DFT results

1. Ti5Te2Se2 in C2/m, -1.2% biaxial strain in the (100) plane: PBEsol longest Te–X distance (X = first-shell neighbor) 2.907 Å, out-of-plane strain ε_⊥ for the (100) orientation 0.922 %
2. ordered MnSe0.5Te0.5 in C222, +1% uniaxial strain along [001]: PBEsol longest Te–X distance (X = first-shell neighbor) 2.649 Å, mean lateral strain ε_lat -0.427 %
3. W2TeO9 in Cmmm, -2.4% uniaxial strain along [100]: PBE longest Te–X distance (X = first-shell neighbor) 1.922 Å, mean lateral strain ε_lat 0.339 %
4. BiTaTe4 in Pmn21, -1.6% biaxial strain in the (001) plane: PBE+D3(BJ) longest Te–X distance (X = first-shell neighbor) 3.091 Å, out-of-plane strain ε_⊥ for the (001) orientation 1.485 %
5. Mo2SSe2Te in Cm, +1.2% uniaxial strain along [001]: r2SCAN+D3(BJ) longest Te–X distance (X = first-shell neighbor) 2.705 Å, mean lateral strain ε_lat -0.235 %
6. Ta2Mo2SeTe7 in Pm, +2.25% biaxial strain in the (001) plane: r2SCAN+rVV10 longest Te–X distance (X = first-shell neighbor) 2.897 Å, out-of-plane strain ε_⊥ for the (001) orientation -2.150 %
7. ordered SnTe1.5S0.5 in Cm, -1.5% biaxial strain in the (010) plane: r2SCAN+D3(BJ) longest Te–X distance (X = first-shell neighbor) 3.727 Å, out-of-plane strain ε_⊥ for the (010) orientation 1.285 %
8. ordered MoS1.5Te0.5 in Imm2, +1.5% biaxial strain in the (010) plane: PBE+D3(BJ) longest Te–X distance (X = first-shell neighbor) 2.703 Å, out-of-plane strain ε_⊥ for the (010) orientation -0.652 %
9. HfTe5 in Cmcm: PBE+D3(BJ) longest Te–X distance (X = first-shell neighbor) 3.491 Å
10. ordered MoSe0.75Te1.25 in Pm, +3% uniaxial strain along [010]: rVV10 longest Te–X distance (X = first-shell neighbor) 2.841 Å, mean lateral strain ε_lat -1.253 %
11. Cd2Zn4S3Te3 in Cm, +1% biaxial strain in the (001) plane: r2SCAN longest Te–X distance (X = first-shell neighbor) 2.815 Å, out-of-plane strain ε_⊥ for the (001) orientation -1.048 %
12. CrMnTe2 in Pnnm, +1.5% biaxial strain in the (001) plane: LDA longest Te–X distance (X = first-shell neighbor) 2.699 Å, out-of-plane strain ε_⊥ for the (001) orientation -1.158 %
13. gamma-TeO2 in P212121, +2.4% uniaxial strain along [100]: PBE longest Te–X distance (X = first-shell neighbor) 2.209 Å, mean lateral strain ε_lat -0.168 %
14. WMo3S6Te2 in Imm2, +3% biaxial strain in the (010) plane: r2SCAN+D3(BJ) longest Te–X distance (X = first-shell neighbor) 2.720 Å, out-of-plane strain ε_⊥ for the (010) orientation -1.197 %
15. Cd4SSeTe2 in Pm, +1.5% biaxial strain in the (001) plane: PBEsol longest Te–X distance (X = first-shell neighbor) 2.841 Å, out-of-plane strain ε_⊥ for the (001) orientation -1.702 %
16. In3Ga5TeSe7 in Cm, +2.4% biaxial strain in the (100) plane: PBE+D3(BJ) longest Te–X distance (X = first-shell neighbor) 2.817 Å, out-of-plane strain ε_⊥ for the (100) orientation -1.546 %
17. InGaTe2 in I222, -1.5% biaxial strain in the (001) plane: PBE longest Te–X distance (X = first-shell neighbor) 2.842 Å, out-of-plane strain ε_⊥ for the (001) orientation 1.405 %
18. GeSc2Se2Te2 in Imm2, -3% uniaxial strain along [001]: PBE longest Te–X distance (X = first-shell neighbor) 2.990 Å, mean lateral strain ε_lat 0.375 %
19. MgCd2HgTe4 in Cm, +2.4% uniaxial strain along [001]: PBEsol longest Te–X distance (X = first-shell neighbor) 2.834 Å, mean lateral strain ε_lat -0.795 %
20. MnTe in Cmcm, -2.4% uniaxial strain along [010]: PBEsol longest Te–X distance (X = first-shell neighbor) 2.795 Å, mean lateral strain ε_lat 1.231 %
21. Mo4S4SeTe3 in Cm, -0.8% biaxial strain in the (100) plane: PBE+D3(BJ) longest Te–X distance (X = first-shell neighbor) 2.712 Å, out-of-plane strain ε_⊥ for the (100) orientation 0.337 %
22. Pb4SnS2Te3 in C2/m, -0.5% biaxial strain in the (001) plane: PBEsol longest Te–X distance (X = first-shell neighbor) 3.264 Å, out-of-plane strain ε_⊥ for the (001) orientation 0.307 %
23. Hg3ZnSe2TeS in Pm, -1% biaxial strain in the (001) plane: PBEsol longest Te–X distance (X = first-shell neighbor) 2.746 Å, out-of-plane strain ε_⊥ for the (001) orientation 0.905 %
24. MoRuSe2Te2 in P2/m, at 2 GPa: PBE longest Te–X distance (X = first-shell neighbor) 2.872 Å, ΔV/V -1.954 %
25. NbW3Se5Te3 in Cm, +2% biaxial strain in the (100) plane: PBE+D3(BJ) longest Te–X distance (X = first-shell neighbor) 2.732 Å, out-of-plane strain ε_⊥ for the (100) orientation -1.068 %
26. InTe in C2/m, +1.5% biaxial strain in the (001) plane: PBE+D3(BJ) longest Te–X distance (X = first-shell neighbor) 2.956 Å, out-of-plane strain ε_⊥ for the (001) orientation -2.663 %
27. In5Ga3Te3Se5 in Cm, -2% uniaxial strain along [010]: PBE+D3(BJ) longest Te–X distance (X = first-shell neighbor) 2.816 Å, mean lateral strain ε_lat 0.496 %
28. ZrTe5 in Cmcm, +3% uniaxial strain along [100]: PBE+D3(BJ) longest Te–X distance (X = first-shell neighbor) 3.504 Å, mean lateral strain ε_lat -0.528 %
29. Cd6Hg2MgZnTe10 in Pm, +2% biaxial strain in the (001) plane: PBE longest Te–X distance (X = first-shell neighbor) 2.918 Å, out-of-plane strain ε_⊥ for the (001) orientation -1.481 %
30. Pb2Sn4Se3Te3 in P2/m, -2.4% biaxial strain in the (001) plane: PBEsol longest Te–X distance (X = first-shell neighbor) 3.169 Å, out-of-plane strain ε_⊥ for the (001) orientation 2.627 %
31. Sn8S2Se3Te3 in Pmm2: PBE longest Te–X distance (X = first-shell neighbor) 3.352 Å
32. AuTe2Cl in Cmcm, at 1.5 GPa: PBE longest Te–X distance (X = first-shell neighbor) 2.806 Å, ΔV/V -4.693 %